bixbyite diindium trioxide (space group #206), Tc_In, charge +3, spin 1/2, on the In site with 6 O at a mean 2.19 Å, about C2 symmetry, nucleus: In with 6 O at 2.10 to 2.34 Å, 3.4 Å from the atom with the most spin, mean of 2 alike
functional: HSE06
remark: the isotropic part lacks core polarization
indium-115 isotropic HFC constant: 92.9 MHz
anisotropic ¹¹⁵In hyperfine interaction constant b (A∥ = a + 2b): 5.55 MHz